At the DFT (PBE) level, the Co-Ni-Al compound CoNiAl4 (R-3m) shows an E_f of -0.38 eV/atom.

At the PET-OMAD-S (machine-learned potential) level, Sb3GaPAs3 (Pmm2) shows an E_f of 0.00 eV/atom.

According to PET-OMat-S+D3(BJ) (machine-learned potential), the indium gallium aluminum phosphide InGa2Al3P6 (Pm) has an E_f of -0.45 eV/atom.

At the WC level, the hafnium niobium boride HfNbB4 (P6/mmm) shows an E_f of -0.97 eV/atom.

According to rev-vdW-DF2, the Mg-Pt-Ag-Ga compound MgPtAgGa (F-43m) has an E_f of -0.34 eV/atom.

According to PET-OMat-S (machine-learned potential), the copper gold antimonide CuAuSb (P4/nmm) has an E_f of 0.10 eV/atom.

According to DFT (PBEsol), TiMo2CrB4 (Amm2) (remark: doubtful: it includes the strain energy of another functional's geometry) has an E_f of -0.68 eV/atom.

At the PBE+U level, K2VSi2O7 (C2/c) shows an E_f of -2.80 eV/atom.

At the PET-OMAD-S (machine-learned potential) level, Cd6TeS2Se3 (C2) shows an E_f of -0.55 eV/atom.

At the DFT (PBE) level, wurtzite BeSe (P63mc) shows an E_f of -0.79 eV/atom.

According to DFT (PBE), the W-Ni compound W4Ni3 (Fmm2) has an E_f of 0.09 eV/atom.

According to PET-OMAD-S (machine-learned potential), Na2Mg2CS (Pmm2) has an E_f of -0.07 eV/atom.

At the DFT (PBE) level, the hafnium zirconium niobium nitride HfZrNb2N4 (P2/m) (remark: doubtful: it includes the strain energy of another functional's geometry) shows an E_f of -1.37 eV/atom.

According to rev-vdW-DF2, GeSi2C2Sn (P3m1) (remark: doubtful: it includes the strain energy of another functional's geometry) has an E_f of 0.43 eV/atom.

According to r2SCAN meta-GGA, TaNbAsP (Imm2) (remark: doubtful: it includes the strain energy of another functional's geometry) has an E_f of -0.88 eV/atom.

According to PET-OMat-S (machine-learned potential), the Au-Co-In compound AuCo4In3 (P-6m2) has an E_f of 0.37 eV/atom.